Computed values

LaS2 (space group Pnma), Cl substituting for S (site 2 of 3), 1 in 32 by HSE06 => calculated widest DOS gap near the Fermi level E_F 0.910 eV, calculated gap between the highest occupied and lowest unoccupied levels 0.000 eV
Ti3RuCu2 (space group P4/mmm, tetragonal), neutral Ti vacancy (next to 4 Cu and 4 Ru), 24-atom supercell, referenced to the pure elements by SevenNet-l3i5 (machine-learned potential) => energy of formation 2.4 eV
LaScFe2O6 (space group R3, rhombohedral), neutral Sc-on-Fe antisite defect (site 1 of 2), 40-atom supercell by PBEsol+DMFT => highest long-lived on-site d-electron moment in the paramagnetic (PM) phase 4.670 Bohr magnetons, instantaneous d-shell moment (maximum over sites) 4.700 Bohr magnetons
Bi3Sb3Se4S2Te3 (space group P1, triclinic) by r2SCAN+D3(BJ) => harmonic mean of the directional hole effective masses 0.466 m_0, mixing energy relative to Bi6Se4S2Te3 and Sb6Se4S2Te3 in the P-1 structure -2.399 meV/atom
Sc2Co3Al (space group R-3m), Si substituting for Al, 1 in 4 by BLYP (remark: doubtful: it includes the strain energy of another functional's geometry) => energy of substitution -0.4 eV
(100)-oriented La6AgGa surface (space group I4/mmm, tetragonal), 10.6 Å thick film by PBEsol => surface energy σ 0.8 J/m²
(100)-oriented SrCuNiP2 surface (space group I-4m2, tetragonal), 8.0 Å thick film by r2SCAN => mean nearest-neighbor separation 2.406 angstrom, extent of the slab's atomic coordinates along the surface normal 6.258 angstrom, minimum atomic pair distance r_min 2.178 angstrom
Hf4CuZn3 (space group P4/mmm) by PBEsol => compression modulus 130 GPa
ordered ScIn0.5Ga2Al0.5As4 (space group Pm, monoclinic) by HSE06 => mean bond length at the In site for 4-fold coordination 2.604 angstrom, mean bond length at the Sc site for 4-fold coordination 2.609 angstrom
Ru2PtGa3 (space group P4/mmm, tetragonal) by HSE06 => calculated energy band gap 0.0 eV
Cs2NaTlF6 (space group Fm-3m), O substituting for F, 4.17% O by HSE06 => calculated gap between the highest occupied and lowest unoccupied levels 3.718 eV, net spin magnetization integrated over the cell 1 Bohr magnetons, maximum site-projected spin moment 0.771 Bohr magnetons
Ta6C5N (space group Amm2, orthorhombic) by PET-MAD-S 1.6 (machine-learned potential) => mixing energy relative to TaN and TaC in the P-62m structure -16.90 meV/atom